[PBEsol] AgNiO2 (C2/m), (100) surface, 10.4 Å film: net magnetic moment = 0.15 μB/atom